{"compound": "BaSrF2", "space_group": "R-3m", "method": "HSE06", "theoretical band gap E_g [eV]": 0.00}
{"compound": "Pb₃SnS₄", "space_group": "R-3m", "system": "-1.2% biaxial strain in the (0001) plane", "method": "HSE06", "theoretical direct band gap [eV]": 0.458, "ΔE vs. the undeformed cell [meV/atom]": 2.069, "average in-plane stress (tensile positive) [GPa]": -1.070}
{"compound": "Zr2Se3Te", "space_group": "P3m1", "method": "rev-vdW-DF2", "formation energy per atom [eV atom⁻¹]": -1.28}
{"compound": "TaCo₃", "space_group": "Fmmm", "method": "optB86b-vdW", "net spin moment [μ_B/atom]": 0.54}
{"compound": "In₆PSb₅", "space_group": "C222", "system": "at 1 GPa", "method": "r2SCANh", "cell volume per atom [Å³/atom]": 32.5}
{"compound": "AlB2-type yttrium diboride", "space_group": "P6/mmm", "method": "HSE12s", "theoretical band gap E_g [eV]": 0.00, "lab value": "band gap = 0 eV (metallic, no gap)"}
{"compound": "stannite-type Cu₂ZnSiTe₄", "system": "at 3 GPa", "method": "HSE06", "ΔV/V_0 [%]": -4.872}
{"compound": "MgGa₂Te₄", "space_group": "P-42m", "method": "DD-r2SCANH", "theoretical band gap E_g [eV]": 1.67}